Calculated properties

[DD-RSH-CAM] tetragonal potassium manganese trifluoride (space group #140) (remark: not the ground state): calculated electronic band gap = 8.15 eV
[LDA (VWN)] α-gallium(III) oxide: calculated electronic band gap = 2.70 eV [observed: band gap 5.1 eV (α, corundum)]
[rev-vdW-DF2] Ag₄Bi₃SbO₄S₄ (space group #107): calculated electronic band gap = 0.46 eV
[TASK] IrCu (space group P4/nmm), (101) surface, 10.1 Å film: calculated electronic band gap = 0.00 eV